{"compound": "cubic CoIn4", "space_group": "Pm-3m", "method": "HSE06", "remark": "doubtful: it includes the strain energy of another functional's geometry", "ΔHf [eV/atom]": 0.15}
{"compound": "cubic K2LiSb", "space_group": "F-43m", "method": "optB88-vdW", "remark": "without LO-TO splitting", "highest-frequency Γ mode without LO–TO splitting [cm-1]": 202}